First-principles data

formula	method	remark	static dielectric constant ε_0
a-In-Si-W-Ga-O (cation ratio In:Si:W:Ga = 52:27:16:5)	r2SCAN	a learned potential made the glass	10.970
amorphous indium-germanium-tellurium (11 at.% In, 11 at.% Ge and 78 at.% Te)	r2SCAN	a learned potential made the glass	31.954
a-Ta-Ga-O (cation ratio Ta:Ga = 75:25)	r2SCAN	a learned potential made the glass	16.162
amorphous Ge28In18Se54	r2SCAN	a learned potential made the glass	20.281
a-IGTO (In:Ga:Sn = 39:32:29)	r2SCAN	a learned potential made the glass	15.380
amorphous antimony-sulfur (51 at.% Sb and 49 at.% S)	r2SCAN	a learned potential made the glass	26.204
a-SiC0.203N0.149 (2.215 g/cm3)	r2SCAN	a learned potential made the glass	15.703
a-Hf-Y-Al-O (cation ratio Hf:Y:Al = 66:29:5)	r2SCAN	a learned potential made the glass	18.553
a-Al-Si-Sr-O (cation ratio Al:Si:Sr = 47:33:20)	r2SCAN	a learned potential made the glass	7.804
amorphous indium-germanium-selenium (13 at.% In, 16 at.% Ge and 71 at.% Se)	r2SCAN	a learned potential made the glass	10.663
amorphous Al73Zr10Si9Li8 oxide	r2SCAN	a learned potential made the glass	9.116
amorphous Hf83Sr17 oxynitride with 43% N	r2SCAN	a learned potential made the glass	20.139
a-Ta-Nb-Ti-O (cation ratio Ta:Nb:Ti = 66:23:11)	r2SCAN	a learned potential made the glass	20.694
a-Si35.9Mg5.8O19.8N38.5	r2SCAN	a learned potential made the glass	7.964
amorphous germanium-arsenic-tellurium-selenium (20 at.% Ge, 28 at.% As, 24 at.% Te and 28 at.% Se)	r2SCAN	a learned potential made the glass	15.108
a-HZO (Hf:Zr = 67:33)	r2SCAN	a learned potential made the glass	19.959
a-GeTe3	r2SCAN	a learned potential made the glass	34.051
a-Si-Zr-B-O (cation ratio Si:Zr:B = 62:23:15)	r2SCAN	a learned potential made the glass	6.108
a-Al-La-Si-Hf-O (cation ratio Al:La:Si:Hf = 36:24:23:17)	r2SCAN	a learned potential made the glass	12.900
a-Hf-Nb-Ta-O (cation ratio Hf:Nb:Ta = 52:31:17)	r2SCAN	a learned potential made the glass	17.980
a-Hf22.2Si6.9Zr5.5O57.5N7.8	r2SCAN	a learned potential made the glass	16.818
a-(Zr0.72Si0.28)O2	r2SCAN	a learned potential made the glass	16.012
a-(Ta0.91Nb0.09)2O5	r2SCAN	a learned potential made the glass	18.926
amorphous germanium-silicon-tellurium (31 at.% Ge, 39 at.% Si and 30 at.% Te)	r2SCAN	a learned potential made the glass	19.541
amorphous La57Y43 oxynitride with 30% N	r2SCAN	a learned potential made the glass	25.824
amorphous Ta-doped TiO2 (10 cation % Ta)	r2SCAN	a learned potential made the glass	30.086
a-Hf-Al-La-Si-O (cation ratio Hf:Al:La:Si = 47:31:13:9)	r2SCAN	a learned potential made the glass	14.785
amorphous La-doped SiO2 (10 cation % La)	r2SCAN	a learned potential made the glass	5.958
amorphous Hf54Si29La17 oxide	r2SCAN	a learned potential made the glass	15.238
a-Si34.5Zr6.6O12.4N46.5	r2SCAN	a learned potential made the glass	9.722
amorphous germanium-selenium-sulfur (46 at.% Ge, 40 at.% Se and 14 at.% S)	r2SCAN	a learned potential made the glass	17.610
amorphous Si54Ba38Y8 oxynitride with 44% N	r2SCAN	a learned potential made the glass	12.390